{"formula": "Ag3Mg2F7", "sg": "I4/mmm", "xc": "DFT-r2SCAN", "nearest-neighbour Mg–F distance [Å]": 1.95, "nearest-neighbour Ag–F distance [Å]": 2.29}
{"formula": "monoclinic K₃CeY₂S₆", "sg": "C2/m, monoclinic", "xc": "r²SCAN+rVV10", "nearest-neighbour Y–S distance [Å]": 2.77, "nearest-neighbour Ce–S distance [Å]": 2.85, "nearest-neighbour K–S distance [Å]": 3.14}
{"formula": "rhombohedral Ni₃Rh₃Ga", "sg": "R-3, rhombohedral", "xc": "DFT-r2SCAN", "dNN(Ni–Ni) [Å]": 2.51, "nearest-neighbour Rh–Ga distance [Å]": 2.55}
{"formula": "monoclinic LaU₂O₇", "sg": "P2₁/m, monoclinic", "xc": "r²SCAN+U", "nearest-neighbour U–O distance [Å]": 2.01, "nearest-neighbour La–O distance [Å]": 2.44}
{"formula": "monoclinic RbKSnO₃", "sg": "C2/c, monoclinic", "xc": "DFT-r2SCAN", "nearest-neighbour Sn–O distance [Å]": 1.94, "nearest-neighbour K–O distance [Å]": 2.55, "nearest-neighbour Rb–O distance [Å]": 2.93}
{"formula": "monoclinic Sr₃Pt₄Ga₂", "sg": "C2/m, monoclinic", "xc": "DFT-r2SCAN", "nearest-neighbour Pt–Ga distance [Å]": 2.48, "nearest-neighbour Sr–Pt distance [Å]": 3.09}
{"formula": "monoclinic Rb₃NaPa₂Te₆", "sg": "C2/m, monoclinic", "xc": "r²SCAN+rVV10", "nearest-neighbour Pa–Te distance [Å]": 3.10, "nearest-neighbour Na–Te distance [Å]": 3.26, "nearest-neighbour Rb–Te distance [Å]": 3.55}
{"formula": "tetragonal FeCoIr₂", "sg": "I-4m2, tetragonal", "xc": "DFT-r2SCAN", "nearest-neighbour Co–Ir distance [Å]": 2.62, "nearest-neighbour Fe–Ir distance [Å]": 2.62}
{"formula": "orthorhombic NaCe₃S₆", "sg": "Cmc2₁, orthorhombic", "xc": "DFT-r2SCAN", "nearest-neighbour Ce–S distance [Å]": 2.69, "nearest-neighbour Na–S distance [Å]": 2.70}
{"formula": "monoclinic RuSi (ruthenium monosilicide)", "sg": "C2/m, monoclinic", "xc": "DFT-r2SCAN", "nearest-neighbour Ru–Si distance [Å]": 2.43}
{"formula": "tetragonal VRhGe", "sg": "P4/nmm, tetragonal", "xc": "DFT-r2SCAN", "nearest-neighbour Rh–Ge distance [Å]": 2.42, "dNN(V–V) [Å]": 2.53}
{"formula": "monoclinic Cs₃SrCr₂Cl₉", "sg": "C2, monoclinic", "xc": "r²SCAN+U+rVV10", "nearest-neighbour Cr–Cl distance [Å]": 2.39, "nearest-neighbour Sr–Cl distance [Å]": 2.77, "nearest-neighbour Cs–Cl distance [Å]": 3.52}
{"formula": "tetragonal Sr₂NiAgN", "sg": "P4/mmm, tetragonal", "xc": "DFT-r2SCAN", "nearest-neighbour Ni–N distance [Å]": 1.80, "nearest-neighbour Sr–N distance [Å]": 2.71, "nearest-neighbour Sr–Ag distance [Å]": 3.25}
{"formula": "tetragonal Ba₂AgIn₃Sn₄", "sg": "P-4m2, tetragonal", "xc": "DFT-r2SCAN", "nearest-neighbour In–Sn distance [Å]": 2.83, "nearest-neighbour Ag–Sn distance [Å]": 2.94, "nearest-neighbour Ba–Ag distance [Å]": 3.76}
{"formula": "hexagonal Zr₃Rh₂AuZn₃", "sg": "P-62m, hexagonal", "xc": "DFT-r2SCAN", "nearest-neighbour Au–Zn distance [Å]": 2.61, "nearest-neighbour Rh–Zn distance [Å]": 2.67, "nearest-neighbour Zr–Rh distance [Å]": 2.78}
{"formula": "orthorhombic Eu₃Ag₂In₉", "sg": "Immm, orthorhombic", "xc": "DFT-r2SCAN", "dNN(In–In) [Å]": 2.86, "nearest-neighbour Ag–In distance [Å]": 2.89, "nearest-neighbour Eu–Ag distance [Å]": 3.37, "nearest-neighbour Eu–In distance [Å]": 3.42}
{"formula": "ZrCo2SiB", "sg": "I4mm", "xc": "DFT-r2SCAN", "nearest-neighbour Co–B distance [Å]": 2.07, "nearest-neighbour Si–B distance [Å]": 2.18, "nearest-neighbour Zr–Co distance [Å]": 2.76}
{"formula": "K2NaPbF8", "sg": "P2/m", "xc": "DFT-r2SCAN", "dNN(F–F) [Å]": 1.95, "nearest-neighbour Pb–F distance [Å]": 2.09, "nearest-neighbour Na–F distance [Å]": 2.27, "nearest-neighbour K–F distance [Å]": 2.57}
{"formula": "hexagonal HfTi₃In₃", "sg": "P6₃/m, hexagonal", "xc": "DFT-r2SCAN", "nearest-neighbour Ti–In distance [Å]": 2.81, "nearest-neighbour Hf–In distance [Å]": 3.01}
{"formula": "Ca6Pt2Ag", "sg": "Immm", "xc": "DFT-r2SCAN", "nearest-neighbour Ca–Pt distance [Å]": 2.86, "nearest-neighbour Pt–Ag distance [Å]": 2.97, "nearest-neighbour Ca–Ag distance [Å]": 3.25}
{"formula": "trigonal Mg₂Pd₃Sn", "sg": "P-3m1, trigonal", "xc": "DFT-r2SCAN", "nearest-neighbour Mg–Pd distance [Å]": 2.73, "nearest-neighbour Pd–Sn distance [Å]": 2.76}
{"formula": "monoclinic HfTi₂Pd₄As₄", "sg": "Pm, monoclinic", "xc": "DFT-r2SCAN", "nearest-neighbour Pd–As distance [Å]": 2.43, "nearest-neighbour Ti–As distance [Å]": 2.63, "nearest-neighbour Hf–As distance [Å]": 2.64}
{"formula": "AgCu2F6", "sg": "P21/c", "xc": "r²SCAN+U", "nearest-neighbour Cu–F distance [Å]": 1.91, "nearest-neighbour Ag–F distance [Å]": 2.08}
{"formula": "monoclinic Y₂RhGa", "sg": "P2₁/m, monoclinic", "xc": "DFT-r2SCAN", "nearest-neighbour Rh–Ga distance [Å]": 2.68, "nearest-neighbour Y–Rh distance [Å]": 2.90}